{"compound": "electron-induced dipolar dissociation of gaseous SO2(OH) into O⁻ and SO(OH)⁺", "method": "PBE0-D3(BJ)//ωB97X-D3(BJ)", "remark": "not checked against measurements", "0 K thermochemical limit for the reaction [eV]": 11.37}
{"compound": "gas-phase ion-pair formation e⁻ + ZnH(NEt2) → ZnH⁻ + NEt2⁺ (rearranged) + e⁻", "method": "r2SCAN-D4//ωB97X-D3(BJ)", "remark": "not checked against measurements", "0 K thermochemical limit for the reaction [eV]": 7.39}
{"compound": "gas-phase dissociative electron attachment e⁻ + c-C5H10 → C5H9⁻ (SMILES [CH]1CCCC1) + H", "system": "parent molecule: cyclopentane", "method": "r2SCAN-D4//ωB97X-D3(BJ)", "remark": "not checked against measurements", "0 K thermochemical limit for the reaction [eV]": 4.12}
{"compound": "gas-phase DEA channel WO(NH2)2 + e⁻ → WO(NH2)⁻ + NH2", "method": "ωB97M-V//ωB97X-D3(BJ)", "remark": "not checked against measurements; a ground state's spin is unsure", "0 K thermochemical limit for the reaction [eV]": 3.32}
{"compound": "gas-phase dissociative ionization e⁻ + GaH3(NHMe2) → GaH2(NHMe2) + H⁺ + 2 e⁻", "method": "ωB97M-V//ωB97X-D3(BJ)", "remark": "not checked against measurements", "0 K thermochemical limit for the reaction [eV]": 17.01}
{"compound": "gas-phase ion-pair formation e⁻ + Zn(NHMe)2 → Zn(NHMe)⁻ + NHMe⁺ (rearranged) + e⁻", "method": "r2SCAN-D4//ωB97X-D3(BJ)", "remark": "not checked against measurements", "0 K thermochemical limit for the reaction [eV]": 8.04}
{"compound": "dissociative attachment of a free electron to Hf(O)H2 (gas phase, products Hf(O)H⁻ and H)", "method": "r2SCAN-D4//ωB97X-D3(BJ)", "remark": "not checked against measurements", "0 K thermochemical limit for the reaction [eV]": 1.68}
{"compound": "the gas-phase dissociative electron attachment e⁻ + TiOF2 → TiOF⁻ + F", "method": "PBE0-D3(BJ)//ωB97X-D3(BJ)", "remark": "not checked against measurements; a ground state's spin is unsure", "0 K thermochemical limit for the reaction [eV]": 4.74}
{"compound": "gas-phase dissociative ionization e⁻ + Ru(NMe2)2 → Ru(NMe2) + NMe2⁺ + 2 e⁻", "method": "r2SCAN-D4//ωB97X-D3(BJ)", "remark": "not checked against measurements; a ground state's spin is unsure; the ion is taken intact, though it has a lower isomer", "0 K thermochemical limit for the reaction [eV]": 11.53}
{"compound": "e + SiH2F → F + SiH2+ + 2e (dissociative ionization, gas phase)", "method": "r2SCAN-D4//ωB97X-D3(BJ)", "remark": "not checked against measurements", "0 K thermochemical limit for the reaction [eV]": 14.54}
{"compound": "process BCl2I(g) + e⁻ → BClI(g) + Cl⁺(g) + 2e⁻", "method": "CCSD(T)//ωB97X-D3(BJ)", "remark": "not checked against measurements", "0 K thermochemical limit for the reaction [eV]": 17.85}
{"compound": "gas-phase ion-pair formation e⁻ + HfI(NMe2)3 → Hf(NMe2)3⁺ + I⁻ + e⁻", "method": "r2SCAN-D4//ωB97X-D3(BJ)", "remark": "not checked against measurements", "0 K thermochemical limit for the reaction [eV]": 6.48}
{"compound": "dissociative attachment of a free electron to TeBr(NH2) (gas phase, products Te(NH2)⁻ and Br)", "method": "CCSD(T)//ωB97X-D3(BJ)", "remark": "not checked against measurements", "0 K thermochemical limit for the reaction [eV]": 0.64}
{"compound": "gas-phase dissociative electron attachment e⁻ + SiMe3(SH) → SiMe3 + SH⁻", "method": "r2SCAN-D4//ωB97X-D3(BJ)", "remark": "not checked against measurements", "0 K thermochemical limit for the reaction [eV]": 1.67}
{"compound": "the gas-phase dissociative ionization e⁻ + GaCl3(NCMe) → GaCl2(NCMe)⁺ + Cl + 2 e⁻", "system": "NCMe: acetonitrile", "method": "B2GP-PLYP-D3(BJ)//ωB97X-D3(BJ)", "remark": "not checked against measurements", "0 K thermochemical limit for the reaction [eV]": 10.72}
{"compound": "O⁻ + SiH3O⁺ (rearranged) ion-pair channel of gas-phase SiH3OO under electron impact", "system": "parent molecule: silylperoxyl radical", "method": "B2GP-PLYP-D3(BJ)//ωB97X-D3(BJ)", "remark": "not checked against measurements", "0 K thermochemical limit for the reaction [eV]": 7.25}
{"compound": "e + CrOBr2 → Br + CrOBr+ + 2e (dissociative ionization, gas phase)", "method": "r2SCAN-D4//ωB97X-D3(BJ)", "remark": "not checked against measurements; a ground state's spin is unsure", "0 K thermochemical limit for the reaction [eV]": 12.27}
{"compound": "gas-phase dissociative ionization e⁻ + MoCp(allyl) → Mo(allyl)⁺ + Cp + 2 e⁻", "method": "r2SCAN-D4//ωB97X-D3(BJ)", "remark": "not checked against measurements; a ground state's spin is unsure", "0 K thermochemical limit for the reaction [eV]": 10.03}
{"compound": "e + ZrClBr2 → Cl + ZrBr2+ + 2e (dissociative ionization, gas phase)", "method": "B2GP-PLYP-D3(BJ)//ωB97X-D3(BJ)", "remark": "not checked against measurements", "0 K thermochemical limit for the reaction [eV]": 12.38}
{"compound": "gas-phase dissociative electron attachment e⁻ + GeCl2(NEt2) → GeCl(NEt2) + Cl⁻", "method": "r2SCAN-D4//ωB97X-D3(BJ)", "remark": "not checked against measurements", "0 K thermochemical limit for the reaction [eV]": -1.36}
{"compound": "the gas-phase dissociative electron attachment e⁻ + TiHCl3 → TiCl3 + H⁻", "method": "PBE0-D3(BJ)//ωB97X-D3(BJ)", "remark": "not checked against measurements", "0 K thermochemical limit for the reaction [eV]": 1.41}
{"compound": "NiPr2⁺ (rearranged structure) + SiF2⁻ ion-pair channel of electron collisions with SiF2(NiPr2) in the gas phase", "method": "ωB97M-V//ωB97X-D3(BJ)", "remark": "not checked against measurements", "0 K thermochemical limit for the reaction [eV]": 6.71}
{"compound": "dissociative ionization of gaseous FeI2(CO)2 by electron impact to give FeI2(CO) + CO⁺ + 2 e⁻", "method": "PBE0-D3(BJ)//ωB97X-D3(BJ)", "remark": "not checked against measurements; a ground state's spin is unsure", "0 K thermochemical limit for the reaction [eV]": 14.67}
{"compound": "the gas-phase ion-pair formation e⁻ + GeMe(SiH3) → Ge(SiH3)⁺ + CH3⁻ + e⁻", "method": "r2SCAN-D4//ωB97X-D3(BJ)", "remark": "not checked against measurements", "0 K thermochemical limit for the reaction [eV]": 10.29}